Calculated properties

- the gas-phase ligand exchange TiH3F + AlH3 → TiH4 + AlH2F: ωB97X-D3(BJ) Ti-H distance (new bond, first product) 1.69 Å, Mayer bond order of the new Ti-H bond in the first product 0.97, charge on Ti in the first product from Hirshfeld population analysis 0.57 e, Al-F bond length in the second product (bond formed by the reaction) 1.66 Å, BO_Mayer(Al–F) of the new bond in product 2 1.08, Al Hirshfeld charge (product 2) 0.61 e
- wurtzite gallium mononitride [P6$_3$mc], Al–Li complex (Al$_{\mathrm{Ga}}$–Li$_{\mathrm{Ga}}$), charge -1, spin 1/2, about C1 symmetry, nucleus: Ga with 4 N at 1.93 to 1.96 Å, 1.94 Å from the atom with the most spin, the higher in isotropic coupling's size of 2 such: HSE06 (remark: the isotropic part lacks core polarization) ⁶⁹Ga A-tensor eigenvalue of least magnitude -92.6 MHz, middle principal value of A(⁶⁹Ga) by magnitude -93.3 MHz, largest-magnitude principal value of the ⁶⁹Ga hyperfine tensor -94.1 MHz
- wurtzite aluminium nitride, C–S complex (C$_{\mathrm{N}}$–S$_{\mathrm{N}}$), charge +1, spin 1/2, about Cs symmetry, nucleus: Al with 3 N at 1.88 to 1.90 Å and 1 C at 1.94 Å, 1.94 Å from the atom with the most spin, mean of 2 alike: HSE06 (remark: the isotropic part lacks core polarization) smallest-magnitude principal component of A(²⁷Al) -26.1 MHz, ²⁷Al principal hyperfine constant A$_{ii}$ (middle in magnitude) -27.2 MHz, largest-magnitude principal component of A(²⁷Al) -27.7 MHz
- (100) surface of silicon, initially bare with p(2×2) buckled dimers, after addition of 13.5 fluorine atoms per square nanometer, one impact of a neutral 50 eV Ar atom, incident along the normal, on a line that passes 1.99 Å from F 0.9 Å above the top and 1.23 Å from F 0.2 Å below the top, slab at 0 K, at the moment of the greatest force on the projectile: r2SCAN (remark: not checked against measurements; one trajectory, not a mean) P.E. w.r.t. the resting slab and a non-interacting projectile 9.02 eV